crystal, functional, remark, base-10 logarithm of the forward reaction rate constant in s⁻¹ at 200 °C, base-10 logarithm of the forward reaction rate constant in s⁻¹ at 300 °C, base-10 logarithm of the forward reaction rate constant in s⁻¹ at 400 °C, "log10 k_b (s⁻¹ per site, unit coverages) at 300 °C"
Ir(100): cyclo[CCCH₂CH₂CCHCH₂CH₂]* → cyclo[CCCH₂CH₂CCCH₂CH₂]* + H*, harmonic transition-state theory on r2SCAN+rVV10//rev-vdW-DF2, the same calculation in rev-vdW-DF2 missed its lab check on barriers, 11.9, 12.1, 12.2, 6.4